DFT results

| Formula | Space group | Case | Functional | Remark | Result | experiment |
|---|---|---|---|---|---|---|
| alpha-quartz SiO2 | P3_221 | - | LDA | doubtful: it includes the strain energy of another functional's geometry | energy of formation -3.16 eV/atom | formation enthalpy = -910.94 kJ/mol (alpha quartz) |
| MgAu | - | (110)-oriented film, ~9 Å thick, outermost Mg replaced by Zn | PBEsol | - | density of states within about 0.2 eV of the Fermi level 0.357 states/eV per atom | - |
| InGaZnO4 | R3m | (11-20) surface, 5.0 Å film | PBE | - | ionization energy 5.86 eV | - |
| monoclinic GeSi9 | Cm | P dopant on a Si site (site 1 of 5), 1 in every 27 substituted | LDA | doubtful: it includes the strain energy of another functional's geometry | substitution energy 0.20 eV | - |